orthorhombic Cu₃Hg₃AgPt (space group Pmmm) | GGA-PBEsol | electronic density of states near the Fermi level (within about 0.4 eV): 0.316 states/eV per atom | max. Γ phonon freq. (computed cell): 181.5 cm-1
monoclinic ordered In₀.₆Ga₀.₄Te (space group C2/m), neutral indium on the tellurium site (site 1 of 3), simulation box of 30 atoms | HISS | electronic density of states near the Fermi level (within about 0.4 eV): 0.286 states/eV per atom
orthorhombic MnCu₃La₂Ge₄ (space group C222), indium-for-germanium substitution (site 1 of 3), substituted fraction x = 1/12 | HISS | electronic density of states near the Fermi level (within about 0.4 eV): 0.220 states/eV per atom | electron spin polarization in an energy window around E_F: 18.45 % | largest single-site spin moment (m_max): 4.334 Bohr magnetons
orthorhombic Ni₄Pd₅ (space group Immm) | WC | electronic density of states near the Fermi level (within about 0.4 eV): 1.460 states/eV per atom | electron spin polarization in an energy window around E_F: -56.11 % | largest single-site spin moment (m_max): 0.835 Bohr magnetons